Computed values

[HSE12] tetragonal CaPbF4 (calcium lead fluoride) [No. 123] (remark: doubtful: it includes the strain energy of another functional's geometry): enthalpy of mixing ΔH_mix from the Fm-3m end members CaF2 and PbF2 = 21.10 meV per atom